{"compound": "amorphous form of InGaZnO₄", "system": "Zn atom (bonded to 4 O at 1.99 to 2.03 Å), defect-free, melt-quenched sample 7", "method": "DFT-r2SCAN", "remark": "such values missed their lab check; a learned potential made the glass", "nuclear quadrupole coupling constant C_Q of ⁶⁷Zn [MHz]": -13.2, "asymmetry η_Q of the quadrupole coupling tensor": 0.29}
{"compound": "amorphous InGaZnO_x (In/Ga/Zn molar ratio 2/1/1)", "system": "Zn atom (bonded to 5 O; 3.95 Å from the defect) at interstitial H (charge -1; as H on metal; nearest metals Ga at 1.7 Å, Ga at 1.7 Å, Ga at 2.8 Å, Ga at 3.1 Å and Zn at 3.3 Å)", "method": "DFT-r2SCAN", "remark": "such values missed their lab check; a learned potential made the glass; usually not the lowest form at this charge", "nuclear quadrupole coupling constant C_Q of ⁶⁷Zn [MHz]": 20.8, "asymmetry η_Q of the quadrupole coupling tensor": 0.56}
{"compound": "amorphous In-Zn oxide (In:Zn = 1:5)", "system": "Zn atom (bonded to 4 O at 1.96 to 2.10 Å), defect-free, quenched sample 1", "method": "HSE06 on r²SCAN geometries", "remark": "such values missed their lab check; a learned potential made the glass", "nuclear quadrupole coupling constant C_Q of ⁶⁷Zn [MHz]": 20.8}
{"compound": "amorphous InGaZnO_x (In/Ga/Zn molar ratio 2/2/1)", "system": "Zn atom (bonded to 5 O at 1.97 to 2.14 Å), defect-free, melt-quenched sample 1", "method": "HSE06 on r²SCAN geometries", "remark": "such values missed their lab check; a learned potential made the glass", "nuclear quadrupole coupling constant C_Q of ⁶⁷Zn [MHz]": 9.1}
{"compound": "amorphous Ga-Zn oxide (Ga:Zn = 1:1)", "system": "Zn atom (bonded to 4 O; 3.34 Å from the defect) at interstitial H (charge -1; as H on metal; nearest metals Ga at 1.6 Å, Zn at 2.4 Å, Ga at 3.0 Å, Ga at 3.2 Å and Zn at 3.3 Å)", "method": "LAK on r²SCAN geometries", "remark": "such values missed their lab check; a learned potential made the glass; usually not the lowest form at this charge", "nuclear quadrupole coupling constant C_Q of ⁶⁷Zn [MHz]": 22.4}
{"compound": "amorphous oxide of In and Zn in the atomic ratio 1:3", "system": "Zn atom (bonded to 3 O; to 4 O without the defect; 2.76 Å from the defect) at interstitial H (charge -1; as a hydroxyl; nearest metals In at 2.4 Å, Zn at 2.5 Å, Zn at 2.6 Å, Zn at 2.8 Å and Zn at 2.9 Å)", "method": "HSE06 on r²SCAN geometries", "remark": "such values missed their lab check; a learned potential made the glass; it may ionize in a larger cell; metals trap two of the electrons, and in HSE06 such forms are almost never as stable as charge +1; includes a lasting rearrangement of the glass; the sign means little, as η is near 1", "nuclear quadrupole coupling constant C_Q of ⁶⁷Zn [MHz]": -20.2}
{"compound": "amorphous InGaZnO_x (In/Ga/Zn molar ratio 1/1/4)", "system": "Zn atom (bonded to 4 O at 1.95 to 2.03 Å), defect-free, melt-quenched sample 1", "method": "LAK on r²SCAN geometries", "remark": "such values missed their lab check; a learned potential made the glass; the sign means little, as η is near 1", "nuclear quadrupole coupling constant C_Q of ⁶⁷Zn [MHz]": -16.3}
{"compound": "amorphous InGaZnO_x (In/Ga/Zn molar ratio 2/1/2)", "system": "Zn atom (bonded to 5 O at 1.95 to 2.18 Å), defect-free, melt-quenched sample 2", "method": "HSE06 on r²SCAN geometries", "remark": "such values missed their lab check; a learned potential made the glass", "nuclear quadrupole coupling constant C_Q of ⁶⁷Zn [MHz]": 6.8}